Task: estimate the r²SCAN result for an extra Ge atom in organosilicate glass (SiCOH) with two methyl groups to three Si (charge 0, mean over cells' lowest sites) (remark: this method missed its lab check; the glass is a bond-switching model).
Answer: NN distance around Ge 1.56 Å

Task: estimate the r²SCAN result for an extra Ge atom in amorphous Si3N4 (charge +2, mean over cells' lowest sites) (remark: this method missed its lab check; a learned potential made the glass; the guest binds to a flaw of the glass in some cells).
Answer: NN distance around Ge 1.90 Å

Q: What does r²SCAN give for Ge_P at the P core of the 30° Shockley partial dislocation in InP (F4̄3m) (Burgers vector 1/6⟨112⟩, line along ⟨110⟩, glide plane (111), core structure: glide set, with its core atoms paired along the line, one defect per 16.7 Å of line)?
A: The nearest-neighbor distance of Ge at the dislocation core, charge state -1 is 2.41 Å, the Löwdin atomic charge of Ge at the dislocation core (defect charge state -1) is -0.20 e, the distance of the lowest-energy site from the dislocation core centre, charge state -1 is 0.6 Å and the Voronoi excess volume, before segregation, of its most favourable core site at charge -1 is -3.5 %.

Q: What does PBEsol give for Ge_W at the 1/2⟨111⟩ screw dislocation in W (Im3̄m) (b = 1/2⟨111⟩, ξ ∥ ⟨111⟩, defect repeated periodically every 8.2 Å along the line)?
A: The nearest-neighbor distance of Ge at the dislocation core is 2.64 Å, the Löwdin charge on Ge at the dislocation core is -0.45 e, the distance of the lowest-energy site from the dislocation core centre is 1.5 Å and the ΔV/V (Voronoi) of its most favorable site in the clean core is 3.4 %.